With PET-OMat-S (machine-learned potential), we obtain for PdPt5Cu4 (P2/m) a V/N of 14.2 Å3/atom.

With DFT-PBEsol, we obtain for orthorhombic V5Co (Cmmm, No. 65) a V/N of 12.3 Å3/atom.